First-principles data

Within RPBE + dilute-defect thermodynamics, hafnium monosilicide (HfSi) (Pnma) (off-stoichiometric, +0.2 at.% Hf) (remark: the same calculation in r2SCAN missed its lab check on diffusion in compounds; a lower path may exist) is found to have an effective activation energy at 300 °C of diffusion by the Hf vacancy, formation plus migration (along c) of 7.74 eV, an effective activation energy at 300 °C of diffusion by the Si antisite-vacancy pair, formation plus migration (along c) of 13.50 eV, an effective activation energy at 300 °C of diffusion by the divacancy, formation plus migration (along c) of 5.51 eV and an effective activation energy at 300 °C of diffusion by the Hf interstitial, formation plus migration (along c) of 7.28 eV.

hafnium disilicide (HfSi$_{2}$) (Cmcm) (off-stoichiometric, +0.2 at.% Hf) was studied in r2SCAN + dilute-defect thermodynamics (remark: this method missed its lab check on diffusion in compounds; a lower path may exist), where its effective activation energy at 300 °C of diffusion by the Hf vacancy, formation plus migration (along a) equals 7.61 eV, its effective activation energy at 300 °C of diffusion by the Si antisite-vacancy pair, formation plus migration (along a) equals 8.80 eV, its effective activation energy at 300 °C of diffusion by the divacancy, formation plus migration (along a) equals 4.67 eV and its effective activation energy at 300 °C of diffusion by the Hf interstitial, formation plus migration (along a) equals 6.37 eV.